DFT results

formula & symmetry & case & method & remark & result \\
\hline
amorphous In-Ga-Zn oxide (In:Ga:Zn = 1:4:1) & - & Ga atom (with a share of the trapped electrons; neighbours O at 1.87, 1.91 and 1.92 Å; nearest metal In at 2.67 Å; 1.65 Å from the defect) at an O vacancy (charge 0; the missing O was bonded to 1 In and 1 Ga; nearest metals Ga at 1.6 Å, In at 1.7 Å, Ga at 2.8 Å, Zn at 3.0 Å and Ga at 3.7 Å) & r2SCAN meta-GGA & such values missed their lab check; a learned potential made the glass & ⁷¹Ga quadrupole coupling constant (C_Q) -16.7 MHz; asymmetry parameter η of the electric field gradient tensor 0.60 \\
cubic RuAl & Pm-3m, cubic & ruthenium atoms randomly occupying aluminum lattice sites, 11.8 defects per 100 lattice sites, i.e. 24% of the Al sublattice, static lattice, directionally averaged & r2SCAN + Kubo-Greenwood on PBEsol geometries & not checked against measurements; run without spin, though such a defect may be magnetic & residual (zero-temperature) resistivity 143 μΩ-cm; specific residual resistivity of the defects ρ0/c 12 μΩ cm per % of sites \\
hydroxylated monoclinic HfO2(-111), with 2.3 terminal OH and 2.3 bridging OH per nm² & - & surface O atom (bonded to Hf, and to Zr of the adsorbate; accepting an H bond from N, accepting an H bond from O; level with the adsorbate-free surface's top heavy atom) beside reacted Zr(NMe2)4 (split into C6H18N3Zr (on Hf and O) and C2H7N (with H from the slab, with no bond to the surface)), coverage 0.76 per nm² & r2SCAN on r2SCAN+rVV10 geometries & other products may be lower & Q_Bader of O (ground state) -1.26 e; O Bader charge (core-hole state, incl. hole charge) -0.78 e \\
splitting of CH3CH(CH)NCH* into CH3CHCH* + HCN* on the mixed aluminum/cobalt-terminated CoAl(110) surface & - & - & harmonic transition-state theory on RPBE//rev-vdW-DF2 & - & log10(kf/s⁻¹) at 200 °C 8.3; log10(kf/s⁻¹) at 300 °C 9.3; log10(kf/s⁻¹) at 400 °C 9.9; base-10 logarithm of the per-site reverse rate constant in s⁻¹ at 300 °C and unit coverages 0.6 \\
dipolar dissociation (DD) channel e⁻ + MoFCl4 → Cl⁻ + [MoFCl3]⁺ + e⁻ (gas phase) & - & - & B2GP-PLYP-D3(BJ)//ωB97X-D3(BJ) & not checked against measurements & 0 K thermochemical threshold energy 7.50 eV \\
IrH(PF3)* dissociation to Ir(PF3)* + H* at the (111) surface of iridium & - & - & RPBE//rev-vdW-DF2 & - & forward activation barrier from the adsorbed reactant 0.40 eV \\
oxygen vacancy (V_O) close to the interface between amorphous Al2O3 and amorphous InGa3Zn2O8 & - & 1.1 Å into the amorphous InGa3Zn2O8 from interface 1, total charge +2, reaction: H in the O vacancy + H on a nearby anion → the vacancy + H2 & r2SCAN meta-GGA & one path at one site in one model; the reactants have a lower arrangement; not checked against measurements & activation energy of the forward reaction 1.12 eV; reaction energy, ΔE 0.48 eV \\
β-Si3N4(0001) with 6.0 NH2 and 6.0 NH per nm² & - & reaction N-MoF5* + NH3 → N-MoF4(NH2)* + HF (co-reactant's ligand exchange; following N-H* + MoF6 → N-MoF5* + HF; the grafted Mo is bonded to one N of the surface; one surface proton has also moved), 1.50 nm² cell & transition-state theory on rev-vdW-DF2//r2SCAN+rVV10 & r2SCAN+rVV10 missed its lab check on barriers; the products lie above the transition state; the saddle may be that of another motion & decadic logarithm of the rate per available site in 1/s, from the gas phase over the barrier, at 1 Torr and 100 °C -3.4; decadic logarithm of the rate per available site in 1/s, from the gas phase over the barrier, at 1 Torr and 200 °C -2.5; decadic logarithm of the rate per available site in 1/s, from the gas phase over the barrier, at 1 Torr and 300 °C -2.0; decadic logarithm of the rate per available site in 1/s, from the gas phase over the barrier, at 1 Torr and 400 °C -1.6; log10 k (s⁻¹) for barrier crossing from the adsorbed state, 100 °C 1.9; log10 k (s⁻¹) for barrier crossing from the adsorbed state, 200 °C 3.7 \\